Computed values

clean (110) surface of molybdenum, reaction MoOCl4 → MoOCl4* (between the inhibitors) at a full inhibitor layer of butanethiol (bound by BuSH → C4H9S* + ½ H2; 5.9 per nm²), 1.54 nm² cell by optB88-vdW//r2SCAN+rVV10 (remark: not checked against measurements; the inhibitors move aside, over an unknown barrier) → reaction energy (from the separated reactants to the adsorbed products) -1.54 eV
N2H4* → 2 NH2* on NH-precovered Ru(0001) (5.9 NH/nm²), 1.02 nm² cell by r2SCAN+rVV10//rev-vdW-DF2 (remark: not checked against measurements; the layer rearranges into a lower form than its reference) → reaction energy (each species adsorbed separately) -1.92 eV
bond cleavage in adsorbed SiBr2Cl2 yielding SiBr2Cl* + Cl* on the Mo/Si termination of tetragonal MoSi2(110) by RPBE//rev-vdW-DF2 (remark: not checked against measurements) → reaction energy (each species adsorbed separately) -0.59 eV
the reaction HCHO* → CH2* + O* on Si-terminated C54-TiSi2(111) by rev-vdW-DF2 (remark: not checked against measurements) → reaction energy (each species adsorbed separately) -1.03 eV
the reaction NO* → N* + O* on Rh(111) by optB88-vdW//rev-vdW-DF2 (remark: not checked against measurements) → reaction energy (each species adsorbed separately) -0.97 eV
dissociation of BHN(C(CH3)(NCH3))(CH3)* into Me-amd* and BH* on Ir(111), Me-amd: N,N'-dimethylacetamidinate by r2SCAN+rVV10//rev-vdW-DF2 (remark: not checked against measurements) → reaction energy (each species adsorbed separately) 0.02 eV
amorphous HfO2 with 6.7 OH per nm², reaction OH* + HCOOH → O2CH* + H2O, 1.19 nm² cell by HSE06-D3(BJ)//r2SCAN+rVV10 (remark: not checked against measurements; one patch of a glass that a learned potential made) → reaction energy (from the separated reactants to the adsorbed products) -1.52 eV, reaction energy (from the separated reactants to the separated products) -0.47 eV, desorption energy of the gaseous product 1.05 eV
the reaction SiN(C(CH3)(NCH3))(CH3)* → Me-amd* + Si* on Cu(111), Me-amd: N,N'-dimethylacetamidinate by optB88-vdW//rev-vdW-DF2 (remark: not checked against measurements) → reaction energy (each species adsorbed separately) 0.49 eV